{"compound": "demicheleite-(I) (bismuth sulfoiodide)", "system": "(010) surface, 6.3 Å film", "method": "PBE0@PBE", "computed energy band gap [eV]": 3.1, "observed": "bulk BiSI (Pnma): optical gap = 1.58 eV (light polarised E perpendicular to c)"}
{"compound": "InGaSSe", "space_group": "R3m", "system": "sheet, 3 layers", "method": "HSE", "computed energy band gap [eV]": 1.8}
{"compound": "zinc-blende CdSe", "space_group": "F-43m", "method": "HSE06@PBE", "computed energy band gap [eV]": 1.4, "observed": "band gap = 1.7 eV (sphalerite, 300 K, direct)"}
{"compound": "beta-tin nitride", "system": "(0001) surface, 3.4 Å film", "method": "GGA-PBEsol", "computed energy band gap [eV]": 1.2, "observed": "bulk Sn3N4 (γ, spinel, Fd-3m): band gap = 1.6 eV (direct, approximate)"}
{"compound": "copper(II) selenide", "space_group": "F-43m", "system": "(110) surface, 3.8 Å film", "method": "PBE+D3", "computed energy band gap [eV]": 0.0}
{"compound": "L21 AlNbRu2", "system": "(110) surface, 4.3 Å film", "method": "GGA-PBEsol", "computed energy band gap [eV]": 0.0}
{"compound": "příbramite (CuSbSe2)", "space_group": "Pnma", "system": "(010) surface, 10.1 Å film", "method": "GGA-PBE", "computed energy band gap [eV]": 0.5, "observed": "bulk CuSbSe2 (Pnma): band gap = 1.09 eV (approximate value)"}
{"compound": "Li2NbO6Ta", "space_group": "R3", "method": "HSEsol", "computed energy band gap [eV]": 5.0}